DFT results

With r²SCAN+rVV10, we obtain for the ligand transfer F* + SnCl4 → Cl* + SnFCl3, which hands Cl to a top Al atom (originally bonded to 5 F) on α-AlF₃(01-12) at its fivefold-coordinated site (in-plane supercell area: 1.92 nm2) (remark: the ligand ends on another atom) a Cl-Al distance in the product between the atoms that were meant to bond of 3.94 Å.